Simulation summary

When Al4InCuS8 (F-43m) (anion: S) is calculated with r2SCAN meta-GGA, the hydrolysis energy (forming H2S) is -1.24 eV per H₂O. When stannite-type ZnCu2SiS4 (anion: S) is calculated with HSE06 hybrid DFT, the hydrolysis energy (forming H2S) is -0.84 eV per H₂O.